Calculated properties

crystal; space group; functional; remark; E_mix (ref. RbScC₂O₆ and RbScC₂S₆, both R-3) [meV per atom]
C₂ORbS₅Sc; No. 1; PBEsol; doubtful: the cell and its end members may not have kept one structure; 6.653